Simulation summary

1. dissociation of adsorbed CCO into adsorbed C2 and O on W(110): r2SCAN+rVV10//rev-vdW-DF2 (remark: not checked against measurements) reaction energy with each species adsorbed separately -2.57 eV
2. O vacancy holding two H in amorphous Ga-Zn oxide (Ga:Zn = 2:1): HSE06 (relaxed in HSE06) (remark: a learned potential made the glass; not checked against measurements) SD over sites of the lowest one-hop barrier, H moving among the metal atoms, q = 0 0.29 eV, scatter across sites (one standard deviation) of the lowest single-hop barrier to association of two cation-bound H atoms into H2 in charge state 0 0.28 eV, s.d. among sites of the barrier for the easiest single hop taking two metal-bound hydrogen atoms to one metal-bound hydrogen atom and an OH group (defect charge 0) 0.41 eV
3. a-InGaZnO4 cooled at a rate of 3 × 10¹² K/s, In atom (neighbours O at 2.13, 2.14, 2.21, 2.23 and 2.30 Å; nearest metal Zn at 2.90 Å; 2.03 Å from the defect) with the most spin in its sphere at an O vacancy (charge +1; the missing O was bonded to 2 In, 1 Ga and 1 Zn; nearest metals Zn at 1.8 Å, In at 2.0 Å, Ga at 2.1 Å, In at 3.1 Å and Ga at 3.6 Å): DFT (r2SCAN) (remark: not checked against measurements; a learned potential made the glass; it may ionize in a larger cell; this method's Ga and In couplings were 30 to 70% too small in two measured radicals; the isotropic part lacks core polarization; this form is never the stable one in HSE06) ¹¹⁵In hyperfine tensor average (Axx + Ayy + Azz)/3 2408 MHz, ¹¹⁵In HFCC (smallest-magnitude principal component) 2335 MHz, ¹¹⁵In A-tensor principal value (middle by absolute value) 2338 MHz, largest-magnitude eigenvalue of the In-115 hyperfine matrix 2551 MHz
4. TiN (100), bare, reaction MoCl5 → MoCl5* (between the inhibitors) at a full inhibitor layer of aniline (bound by aniline → C6H6N* + ½ H2; 4.5 per nm²), 1.78 nm² periodic slab model: r2SCAN+rVV10 (remark: not checked against measurements; its electronic state is in doubt; the adsorbed precursor is ionized, so this holds only at about one per cell; the top may be a constrained point on the way into the layer) activation energy Ea referenced to the adsorbed state 1.19 eV
5. zinc-blende AlAs (space group F-43m), vacancy on Al's site, charge -3, no free-carrier scattering, 1e20 defects/cm³: PBEsol (partly with r2SCAN force constants) + T-matrix and Boltzmann transport (remark: the same calculation in r2SCAN missed its lab check on dopants that give free carriers; the defect's scattering is probably a little low; the change in the bonds probably reaches beyond the atoms calculated; a lower structure may have been missed; this charge state may not be the stable one) loss of lattice thermal conductivity (LTC) at 300 K 66 %, defect contribution to the thermal resistivity at 300 K 28 m K/kW
6. gaseous GeMe3Br⁺, doublet, cation of: bromotrimethylgermane: ωB97X-D3(BJ) smallest germanium–carbon internuclear separation (central atom to ligand) 1.917 Å, maximum centre-to-ligand Ge–C distance 2.270 Å, d(Ge–Br) 2.242 Å, minimum bond angle θ(Br–Ge–C) 95 deg, largest Br–Ge–C bond angle 114 deg, smallest ∠(C–Ge–C) 101 deg
7. GaN(0001), with three Cl for every four top Ga atoms, etch step *GaCl2 + *N + HF(g) + H2O(g) → *GaCl2-F + *N-H + H2O(g) (HF splitting its H-F bond over GaCl2 and N, with H2O as the proton's relay), in-plane supercell area: 1.05 nm2: r2SCAN+rVV10 (remark: not checked against measurements; a higher saddle may lie on the way; other bonds change too; the polar slab has an unscreened field; the saddle covers only a later part of the step) activation energy Ea, referenced to the adsorbed state 2.37 eV, ΔETS (relative to the separated reactants) 0.65 eV
8. monoclinic HfO2, interstitial Hf, charge +1, spin 1/2, about C1 symmetry, nucleus: Hf with 7 O at 2.11 to 2.26 Å and 1 Hf at 2.72 Å, 2.72 Å from the atom with the most spin: DD-PBE0 on HSE06 geometries net unpaired spin inside the atomic Voronoi polyhedron 0.260 electrons
9. amorphous 2:1:1 indium-gallium-zinc oxide, In atom (bonded to 6 O; 3.65 Å from the defect) at an O vacancy (charge 0; the missing O was bonded to 2 In and 1 Ga; nearest metals In at 1.6 Å, In at 1.8 Å, In at 2.7 Å, Ga at 2.8 Å and Ga at 3.4 Å): LAK on r2SCAN geometries (remark: such values missed their lab check, which had only other elements; a learned potential made the glass) quadrupole coupling constant C_Q of ¹¹⁵In -233 MHz
10. the reaction HCl* → Cl* + H* on Si-terminated tetragonal MoSi2(112) precovered with 3.2 CH per nm², 1.24 nm² cell: r2SCAN+rVV10//rev-vdW-DF2 (remark: not checked against measurements) reaction energy with each species adsorbed separately -2.32 eV
11. a parallel bilayer of WS2 sliding from AbA BcB to AbA CaC stacking, at -4% biaxial strain, sites lettered from the bottom, anions in capitals: rev-vdW-DF2 (remark: not checked against measurements; sensitive to the choice of valence shells) interlayer binding energy 23.08 meV/Å², E_barrier for interlayer sliding 12.92 meV per unit cell, area-normalized sliding barrier 1.611 meV/Å², interlayer shear strength 464 MPa
12. silicon (100)-(2×1) with a single hydrogen on each dimer atom, etch step (*Si)2(*SiH)SiH + Cl2(g) → (*Si)2SiHCl + *SiHCl (Cl2 breaking the Si-Si dimer bond), in-plane supercell area: 1.18 nm2: r2SCAN+rVV10 Si-Cl distance at the transition state (a bond that the reaction forms, shorter of two) 2.61 Å, Si-Cl distance at the transition state (a bond that the reaction forms, longer of two) 4.68 Å, Cl–Cl distance at the saddle point, bond broken by the reaction 2.25 Å, Si–Si distance at the saddle point, bond broken by the reaction 2.68 Å, lower bound on the imaginary frequency of the transition state 137 1/cm
13. Ag single atom on pristine 1H-phase TaS2 monolayer, free-standing: rev-vdW-DF2 (remark: the same calculation in r2SCAN+rVV10 missed its lab check) −ΔE_ads at the most stable site, relative to the free atom 2.03 eV, transition-state energy relative to the isolated atom, for passage through the sheet 2.19 eV, energy change on moving one Ag atom from the bulk to its most stable site 0.73 eV, formation energy of the pass-through transition state, referenced to bulk Ag 4.95 eV
14. α-quartz SiO2 (space group P3_221), Sc substituting for Si, charge +1, spin 1, about C1 symmetry, nucleus: O with 1 Si at 1.66 Å, with the most spin: hybrid DFT (HSE06) (remark: a lower, rearranged state exists) Fermi contact hyperfine coupling a_iso of ¹⁷O -24.6 MHz, A_dip(¹⁷O) (A∥ = A_iso + 2A_dip) -67.0 MHz, electric quadrupole interaction constant eQV_zz/h of O-17 -15.4 MHz, asymmetry parameter η 0.51, net unpaired spin inside the atomic Voronoi polyhedron 0.952 electrons, PAW-sphere s spin population of the atom 0.013 electrons
15. a (110) superlattice of rutile TiO2 and SiO2, 2 and 1 cation planes in turn, stress-free, space group Cmcm: r2SCAN+rVV10 (remark: not checked against measurements; functionals give different space groups; one mode may be slightly unstable) calculated band gap Eg 1.76 eV
16. gaseous OCH2CF3, name: 2,2,2-trifluoroethoxyl radical: ωB97M-V without VV10//ωB97X-D3(BJ) permanent electric dipole moment 2.18 D
17. self-trapped holes (a peroxide at charge +2) in amorphous Ga-Zn oxide (Ga:Zn = 5:1), on atoms within a few Å of an O site at the top of the valence band, originally bonded to Ga at 1.75 Å, Ga at 1.79 Å, Fermi level at the conduction band minimum, against the perfect film: DFT (r2SCAN) (remark: a learned potential made the glass; not checked against measurements, and a related check on crystals missed; one site in one model; the holes would rather be in the valence band) E_form, charge state +2 4.38 eV
18. 4H-SiC (space group P6_3mc), P substituting for C adjacent to a Si-site vacancy, Si_h–C_k site pair, total magnetization 1 μ_B (q = 0) and 0 μ_B (q = -1): hybrid DFT (HSE06) (remark: the same atoms are lower as another defect; the spin is unsure; it has rearranged away from the named sites; one charge would lose its carrier to a band; such energies were too low in their lab check) vertical photoionization energy for electron emission from charge state -1 1.90 eV, vertical emission energy for radiative capture of a hole by the defect in charge state -1 1.24 eV
19. aqueous cleavage of the Si-O bond of Si(OH)3-OAl(OH)3⁻ (a cluster model of a silicate of Al) by H3PO4, microsolvated by 3 extra waters, 1 mol/L etchant, associative route: PBE0-D3(BJ)/SMD//B3LYP-D4 (remark: this method missed its lab check; the metal has fewer neighbors than in many solids, so may react far more easily than its film; the metal may hold too few waters; forms with a further bridge, which can be much lower, were left out) largest free energy barrier at 25 °C measured from the reactants or any preceding minimum 80.1 kJ/mol, common logarithm of the transition-state theory (TST) rate per bond per second in 1 molar etchant at 25 °C -1.2
20. Al,Sc-codoped polar orthorhombic (Pca2_1) HfO2 with Al on 6.25% and Sc on 6.25% of the cation sites and compensating vacancies on 3.12% of the O sites, σ = 0, one Hf28Al2Sc2O62 SQS supercell, coherent polarization reversal with polar/spacer layer exchange: r2SCAN+rVV10 mean displacement of the anion sublattice relative to the cation sublattice 0.456 Å, effective charge per anion over the polarisation reversal path -1.95 e
21. Ir_4 on clean ZrN(100), lowest-energy 2D structure, lying flat: r2SCAN+rVV10 d_min(Ir-Ir) in the cluster 2.70 Å, d_min to surface N 1.98 Å, net Bader charge of the cluster -2.49 e, net Hirshfeld spin moment of the cluster 0.4 Bohr magnetons, adhesion energy of the cluster to the support, without cluster relaxation energy (positive = attractive) 16.87 eV
22. gaseous Si(OH)3(cyclo[CHCHCHCHCH]): ωB97X-D3(BJ) magnitude of the dipole moment 0.96 D
23. the gas-phase dissociative electron attachment e⁻ + MoCl2(CO)2 → MoCl(CO)2⁻ + Cl: ωB97M-V//ωB97X-D3(BJ) (remark: not checked against measurements) Eth (thermochemical, 0 K) 1.71 eV
24. anatase-structured TiO2, film orientation: (112), biaxial strain: -3%, space group: C2/c, axes: ideal anatase cell with a ≤ b, single domain, fixed strain, 0 K: DFT (LDA) (remark: the same calculation in r2SCAN+rVV10 missed its lab check) minimum principal static relative permittivity 24.2, intermediate principal static dielectric constant 42.9, largest eigenvalue of the static dielectric tensor 56.0